Computed values

Task: estimate the PBEsol result for NiPt₂Co₂Fe₅ (P4/mmm) (under uniaxial strain of +2% in the [110] direction).
Answer: average volume per atom 12.0 Å³/atom

Q: What does PBE give for GaH2F (P4/mmm)?
A: The elastic modulus C33 is 268.8 GPa, the elastic modulus C44 is 22.74 GPa, the Poisson's ratio νH in the Hill approximation is 0.241, the longitudinal wave speed cL in a polycrystal is 6.140 km s⁻¹, the polycrystalline shear wave velocity is 3.585 km s⁻¹ and the θD^el is 520.5 K.

Task: estimate the rVV10 result for Mn₂PBr (P3m1).
Answer: formation energy from the elements -0.18 eV atom⁻¹

Q: What does PET-OMAD-S (machine-learned potential) give for AuPd (R3̄m)?
A: The average volume per atom is 15.7 Å³/atom.

Q: What does r2SCAN give for IrMo₃O₈ (R3̄)?
A: The density of states within about 0.4 eV of the Fermi energy is 0.218 states/eV per atom, the spin polarization near the Fermi level is 85.22 % and the highest spin magnetic moment among all atomic sites is 1.081 μB.

Q: What does PBE give for AlGa₂InS₆ (R3)?
A: The theoretical density is 4.055 g/cm^3, the average nearest-neighbor distance is 2.429 Å, the length of lattice vector a is 6.295 Å, the c lattice constant is 16.95 Å and the S-site bond length averaged over the 4 nearest neighbours is 2.521 Å.

Q: What does PBE give for NbTa₃C₄ (C2/m)?
A: The length of lattice vector a is 10.51 Å, the b-axis lattice constant is 3.167 Å, the c lattice constant is 5.488 Å, the theoretical density is 12.63 g/cm^3, the average nearest-neighbor distance is 2.235 Å and the β angle of the conventional unit cell is 100.0 °.

Q: What does CHGNet 0.3.0+D3(BJ) (machine-learned potential) give for Mg2CdZn3Se6 (P3m1) (-0.5% biaxial strain in the (11-20) plane)?
A: The average volume per atom is 24.6 Å³/atom.

Task: estimate the r2SCAN result for Ta₃Te₄ (P6₃/m).
Answer: formation energy from the elements -0.34 eV atom⁻¹

Task: estimate the LDA result for InAlPAs (R3m) (+2% biaxial strain in the (10-10) plane, other dimensions held).
Answer: theoretical bandgap energy 0.46 eV

Task: estimate the PET-OMat-S+D3(BJ) (machine-learned potential) result for NiTiGe (Pnma).
Answer: average volume per atom 13.5 Å³/atom

Q: What does LDA give for an ultrathin sheet of BiSbI₆ (uniaxial Δa/a0 = -2%, with a the shortest lattice vector)?
A: The strain-induced change in total energy is 1.140 meV/atom and the uniaxial stress (tension positive) is -0.324 N/m.

Task: estimate the rev-vdW-DF2 result for Hg₂SeS (P4̄m2).
Answer: average volume per atom 28.7 Å³/atom

Q: What does r2SCAN give for tetragonal TiBaO₃ (under biaxial strain of -1.2% in the (110) plane)?
A: The theoretical direct band gap is 2.574 eV.
As measured, unstrained TiBaO3 (P4mm) has a smallest direct gap of 3.05 eV (298 K, optical absorption).

Q: What does GFN1-xTB (tight binding) give for 10H-SiC (P3m1) (under uniaxial strain of -2% in the [0001] direction)?
A: The conduction-band effective mass is 0.61 mₑ.
Measurements on unstrained SiC (α, wurtzite, P63mc) find an electron mass of 0.6 m_e.

Task: estimate the r2SCAN result for CuCo (P6̄m2).
Answer: magnetization M 0.87 μB/atom